First-principles data

formula & space group & system & functional & result \\
\hline
Zr6IrBiSb & P-62m & - & r2SCAN & ρ 8.868 g/cm^3; nearest-neighbor distance averaged over all atoms 2.871 Å; unit cell dimension a 7.924 Å; unit-cell parameter c 7.371 Å \\
EuGe2-type BaSi$_{2}$ & - & +1.6% uniaxial strain along [11-20], other dimensions held & r2SCAN & nearest-neighbor distance averaged over all atoms 2.734 Å; minimum first-shell coordination distance d$_{min}$ of Si 2.446 Å; longest Si bond length in the first coordination shell 2.464 Å \\
Hf1 O3 Sr1 & No. 63 & -1% uniaxial strain along [100] & r2SCAN & volume per atom 20.8 A^3/atom \\
ordered Zn$_{0.8}$Hg$_{0.2}$S$_{0.4}$Te$_{0.6}$ & No. 8 & - & SCAN0 & theoretical band gap E$_{g}$ 2.31 eV \\